Simulation summary

Calculations on Rb2CdO2 in Ibam with hybrid DFT (HSE06) yield an electron effective mass m* of 0.36 m₀.